2H polytype of MoTe2 (P63/mmc) with oxygen replacing 6.25% of the tellurium (1.6×10²¹ dopant atoms per cm³), layered bulk, neutral dopants in a periodic supercell, undoped r2SCAN+rVV10 lattice parameters, without SOC
functional: HSE06 on r2SCAN+rVV10 geometries
remark: not checked against measurements
height of the K conduction valley above the conduction band minimum, undoped host: 0.175 eV
E_VBM − E_v(K) in the undoped host: 0.054 eV
change on doping of the energy by which the K valence valley sits below E_V: 0.308 eV